1. baddeleyite-type HfO<sub>2</sub>, vacancy–Ba complex (V<sub>O</sub>–Ba<sub>Hf</sub>), charge +1, spin 1/2, on the O site with 3 Hf at a mean 2.08 Å, about C1 symmetry, nucleus: Hf with 7 O at 2.06 to 2.25 Å, 3.39 Å from the atom with the most spin: DD-PBE0 on HSE06 geometries (remark: this charge is never the stable one) net spin on the atom (in its Voronoi cell) -0.002 electrons
2. otherwise clean InP(111)A-(2×2), reaction AsH3(g) + CH3* → AsH2* + CH4(g) (exchange with a surface group; the molecule's H atom bonds to the surface group's C atom, and the rest of the molecule stays on the surface) at a surface In atom, a neighbouring P bears H, 1.80 nm² cell: rev-vdW-DF2//r2SCAN+rVV10 (remark: not checked against measurements) adsorption energy before reaction (negative if bound) -0.36 eV, reaction energy (from the separated reactants to the separated products) -1.12 eV, reaction energy (from the separated reactants to the adsorbed products, before desorption) -1.25 eV, desorption energy of the gaseous product 0.13 eV
3. 5-fold site on the GaF<sub>3</sub>(01-12) surface, ligand transfer F* + B(CH3)3 → CH3* + BF(CH3)2, which hands CH3 to a top Ga atom (originally bonded to 5 F), 2.01 nm² cell: ωB97M-V//r2SCAN+rVV10 (remark: r2SCAN+rVV10 missed its lab check on barriers; a lower path may exist) activation barrier (from the adsorbed state) 0.26 eV, transition-state energy (relative to the separated reactants) -0.48 eV, reverse barrier (from the adsorbed products) 0.72 eV
4. 4H-SiC in P63mc, Be on Si's site next to S on C's site, 4H polytype, charge 0, on the C site with 4 Si at 1.89 Å and the Si site with 4 C at 1.89 to 1.90 Å, atom: Be with 3 C at 1.83 to 1.84 Å and 1 S at 2.12 Å, part of the defect: r²SCAN Bader charge of Be (ground state) 1.63 e
5. bare (10-10) face of GaN, F atom (bonded to Xe, and to Ga of the surface) of intact adsorbed XeF2, coverage 1.01 per nm²: HSE06 ΔSCF on r2SCAN+rVV10 geometries (remark: not checked against measurements; at best metastable, as a reacted form is lower; less sure, as electrons probably drifted into a level that the hole pulls down) core-level F 1s binding-energy shift (relative to F bonded to Xe in gaseous XeF2) -1.48 eV
6. Si(111), each top Si atom capped by one H, after adsorption of 5.2 H nm⁻², reaction 1/2 H2(g) → H(surface), 1.15 nm² cell: r2SCAN+rVV10 (remark: this method missed its lab check on metals; a rebuilt layer, which a real surface needn't reach) mean reaction energy (from 3.5 per nm² up to this coverage) -0.08 eV
7. elementary step Ir(CH<sub>2</sub>CHCH<sub>2</sub>)(CO)<sub>3</sub>* → Ir(CH<sub>2</sub>CCH<sub>2</sub>)(CO)<sub>3</sub>* + H* on NH-covered Ir(211) with 7.7 preadsorbed NH per nm², 1.82 nm² cell: harmonic transition-state theory on rev-vdW-DF2 (remark: this method missed its lab check on clean surfaces' barriers; an adsorbed state may be short-lived; it may split as it lands; the barrier may be far too high, as the path may not begin at the reactant's lowest pose; may be too fast, as any rise to the separated fragments isn't counted) log10 of the forward rate constant in s⁻¹ (200 °C) 8.0, log10 of the forward rate constant in s⁻¹ (300 °C) 8.9, log10 of the forward rate constant in s⁻¹ (400 °C) 9.5
8. amorphous Ga-Zn oxide (Ga:Zn = 5:1), O atom (bonded to 2 Ga and 1 Zn at 1.86 to 2.02 Å), defect-free, quenched sample 5: r²SCAN (remark: such values missed their lab check; a learned potential made the glass; the sign means little, as η is near 1) quadrupole coupling C_Q of ¹⁷O -4.30 MHz, field-gradient asymmetry η 0.90
9. thermal ALD of MoSi2 on Si-terminated tetragonal MoSi2(112) from MoI4, then SiH3N(CH3)2, doses: 10 Pa for 2 s then 100 Pa for 10 s, with 5 s purges: a mean-field microkinetic model on RPBE//rev-vdW-DF2 (worse than guessing on published processes) (remark: this model missed its lab check; growth from the precursor alone may be false; some by-products' volatility is assumed; saturation is unsure, as dense layers rebuild the surface; no growth of MoSi2; that may be false, as this functional puts deposition too far uphill) net Mo growth per cycle (200 °C) 0.0077 atoms/nm², net Si growth per cycle (200 °C) 0.00 atoms/nm²
10. gas-phase dissociative ionization e⁻ + Si(OMe)3(dmp) → Si(OMe)3⁺ + dmp + 2 e⁻, dmp: 3-dimethylaminopropyl: PBE0-D3(BJ)//ωB97X-D3(BJ) (remark: not checked against measurements) thermochemical threshold energy at 0 K 10.01 eV
11. amorphous phase of SnO<sub>2</sub>, one Kr atom, at one cell's lowest site, centred 1.86 Å from the nearest atom of the undisturbed glass, closest contact Kr to O 2.63 Å, at rest: r2SCAN+rVV10 (remark: a learned potential made the glass) harmonic wavenumber of the guest with the glass held still (highest mode) 190 cm-1, harmonic wavenumber of the guest with the glass held still (2nd highest mode) 170 cm-1, harmonic wavenumber of the guest with the glass held still (3rd highest mode) 130 cm-1
12. diffusion of the interstitial H along the coincidence interface of RuAl(110) with N-terminated TiN(111), matched at 13:21 surface cells, rotated by 11.3°, TiN strained by 1.7% and -1.2%: RPBE (remark: the same calculation in r2SCAN missed its lab check; an idealized interface) segregation energy from the same defect in bulk RuAl (negative if bound) -0.24 eV